Calculated properties

aqueous Si-O scission with H3PO4 as the etching species (SiF3-OSi(OH)3 cluster for SiO2), associative path, 1 extra explicit water, 1 M etchant by ωB97M-V/SMD//B3LYP-D4 (remark: this method missed its lab check; no saddle was found, so a constrained structure stands in for it) → electronic energy change from the separated reactants to the first transition state (forming the Si-O bond) -43.8 kJ/mol